HSE06 gives a Zr–vacancy defect pair (ZrSi–VSi) in α-quartz silica (space group #154) (total magnetic moment 1 μB for q = -1 and 0 μB for q = -2) (remark: the same atoms are lower as another defect; it has rearranged away from the named sites) a configuration coordinate displacement ΔQ for the -1/-2 transition of 3.20 amu^½ Å and a largest shift in atomic position between the relaxed -1 and -2 charge states of 0.25 Å. r2SCAN+rVV10 predicts that (Si, C)-codoped zb-Al$_{0.67}$Sc$_{0.33}$N (Si on 4.17% of cation sites, C on 4.17% of anion sites) (unstressed, disorder represented by a single Al$_{30}$Sc$_{16}$Si$_2$C$_2$N$_{46}$ quasirandom cell) has a Bader charge of Al (average) of 2.48 e, a Bader charge of Sc (average) of 1.87 e, a Bader charge of Si (average) of 3.04 e, a Bader charge of N (average) of -2.27 e and a Bader charge of C (average) of -2.98 e.